- rhombohedral Sb2Te3 (R-3m), Cd on Sb's site: DD-RSH-CAM distance from the Cd atom to its nearest neighbour, Te (charge -1) 2.96 Å, displacement of the Cd atom from the lattice site (charge -1) 0.11 Å